DFT results

Q: What does rev-vdW-DF2//r2SCAN+rVV10 give for the reaction MoCl5 → MoCl4* + Cl* at a full inhibitor layer of 3-hexyne (bound by hexyne → C6H9* + ½ H2; 3.3 per nm²) on pristine Mo(110) (1.54 nm² periodic slab model) (remark: not checked against measurements; a product has no bond to the surface, and might desorb)?
A: The ΔE, separated reactants → adsorbed products is -1.70 eV.

Task: estimate the optB88-vdW//r2SCAN+rVV10 result for the reaction [C2H3O2]* + Hf(NO3)4 → NO3* + [C2H3O2]Hf(NO3)3* at a full inhibitor layer of acetic acid (bound by AcOH → C2H3O2* + ½ H2; 7.6 per nm²) on bare Ru(0001) (1.57 nm² cell) (remark: not checked against measurements; a product has no bond to the surface, and might desorb).
Answer: ΔE, separated reactants → adsorbed products -1.34 eV